DFT results

OH-terminated α-cristobalite SiO$_{2}$(101) with 4.9 single Si-OH groups per nm², band of the bend of OH bonded to Hf and Zn (mixed with the torsion of OH bonded to Hf; one mode per cell) at the reacting site after the step Hf-O-H* + ZnEt2 → Hf-O-ZnEt* + C2H6 (earlier: HfCl4 binds at O-H and loses Cl as HCl, then H2O replaces the grafted group's Cl with OH, releasing HCl (three times)), cell area 1.6 nm² / r2SCAN+rVV10 (remark: such values missed their lab check in r2SCAN+rVV10; the product may have lower forms; less sure, as it couples to atoms that were held) / harmonic frequency ω: 368 cm⁻¹ / ω$_{harm}$ (D in place of H): 299 cm⁻¹